Computed values

hexagonal Cl4GdH2La (No. 187) by r2SCAN+rVV10 => effective hole mass parallel to the ab plane 4.3 mₑ
monoclinic cesium aluminum selenide (CsAlSe2) (No. 15) by r2SCAN+rVV10 => hole mass parallel to the c-axis 1.0 mₑ, hole effective mass along a* 1.3 mₑ, hole effective mass along [010] 32 mₑ